Calculations on a (001)-oriented surface of Nb$_{2}$Ru [#139] (14.4 Å film) with MACE-MPA-0 (machine-learned potential) yield a surface energy per unit area of 2.4 J/m². With DFT-PBEsol, we obtain for a (010)-oriented surface of LaVOSe$_{2}$ [#12] (5.8 Å film) a surface energy per unit area of 0.9 J/m².